We ran r²SCAN on the neutral Va$_{V}$ defect in VSnS$_3$Te (P3m1) (24 atoms per supercell) and found that its density of electronic states g(E) within roughly 0.4 eV on either side of the Fermi level is 0.283 states/eV per atom, its spin polarization near E$_F$ is 58.29 %, its total spin magnetic moment of the cell is 2.481 Bohr magnetons and its maximum spin magnetic moment on a single atom is 1.123 Bohr magnetons. When Cd substituting for Al (next to 8 Al and 4 W) in Ti2WAgAl8 (P4mm) (1 in 16) is calculated with DFT-LDA, the density of electronic states g(E) within roughly 0.4 eV on either side of the Fermi level is 0.560 states/eV per atom and the maximum spin magnetic moment on a single atom is 0.000 Bohr magnetons. We ran HSE on the Si$_{Ge}$ defect in BaIn$_4$Ge$_2$ (P4$_2$/mnm) (substitution level 1/8) and found that its density of electronic states g(E) within roughly 0.4 eV on either side of the Fermi level is 0.417 states/eV per atom. We ran GGA-PBEsol on the In$_{Ta}$ defect (12-fold site) in Ta$_3$B$_2$ (P4/mbm) (substitution level 1/18) and found that its density of electronic states g(E) within roughly 0.4 eV on either side of the Fermi level is 0.300 states/eV per atom. We ran WC on D022 NbAl$_3$ (I4/mmm) and found that its density of electronic states g(E) within roughly 0.4 eV on either side of the Fermi level is 0.181 states/eV per atom. We ran GGA-PBEsol on the Bi$_{Si}$ defect in Zr$_2$TaSi$_2$ (P4/mbm) (12.5% Bi-doped) (remark: doubtful: the average over energy may be far from the value at the Fermi level itself, and can even change the other way) and found that its density of electronic states g(E) within roughly 0.4 eV on either side of the Fermi level is 0.435 states/eV per atom. When SrMg$_8$Ir$_4$ (I4/mmm) is calculated with HISS, the density of electronic states g(E) within roughly 0.4 eV on either side of the Fermi level is 0.411 states/eV per atom. When Sn$_3$Si$_5$C$_4$Ge$_4$ (Cm) is calculated with DFT-LDA, the density of electronic states g(E) within roughly 0.4 eV on either side of the Fermi level is 0.088 states/eV per atom. When the neutral Va$_{Au}$ defect (site 4 of 4) in Au$_4$InSi (P$\bar{1}$) (36 atoms per supercell) is calculated with TASK, the density of electronic states g(E) within roughly 0.4 eV on either side of the Fermi level is 0.277 states/eV per atom. When CaIn$_3$Bi$_2$ (C2/c) is calculated with HSE12, the density of electronic states g(E) within roughly 0.4 eV on either side of the Fermi level is 0.339 states/eV per atom. When the Zr$_{Ca}$ defect (site 1 of 3) in SrCa$_3$Mg$_4$ (P4/mmm) (8.33% Zr-doped) is calculated with HSE12s, the density of electronic states g(E) within roughly 0.4 eV on either side of the Fermi level is 0.711 states/eV per atom. When NbB (Fm$\bar{3}$m) is calculated with LAK, the density of electronic states g(E) within roughly 0.4 eV on either side of the Fermi level is 0.196 states/eV per atom. When Ta$_5$Ti$_3$C$_8$ (R3m) is calculated with BLYP, the density of electronic states g(E) within roughly 0.4 eV on either side of the Fermi level is 0.301 states/eV per atom. We ran HSE on the In$_{Au}$ defect (site 2 of 3) in BaAu$_{12}$ (C2/m) (substitution level 1/24) and found that its density of electronic states g(E) within roughly 0.4 eV on either side of the Fermi level is 0.232 states/eV per atom. We ran HSE on a neutral Y vacancy (11-fold site) in Y6PdBi2 (P31m) (27-atom cell) and found that its density of electronic states g(E) within roughly 0.4 eV on either side of the Fermi level is 0.859 states/eV per atom. We ran GGA-PBEsol on TaMoCo$_4$Pt$_2$ (Amm2) and found that its density of electronic states g(E) within roughly 0.4 eV on either side of the Fermi level is 0.863 states/eV per atom, its spin polarization near E$_F$ is -7.72 % and its maximum spin magnetic moment on a single atom is 0.389 Bohr magnetons.